Simulation summary

r2SCAN gives Mg4Bi3SbO14 (space group C2/m) an average first-shell bond length around the Mg site of 2.296 angstrom.